HfZrO4 [Pc], interstitial N, net spin 0 μB at charge +3 and 1 μB at charge +2, in a metastable form at charge +2; DD-r²SCAN (remark: such values missed their lab check); relaxation energy (charge +3, from the geometry of charge +2): 1.97 eV; relaxation energy (charge +2, from the geometry of charge +3): 4.02 eV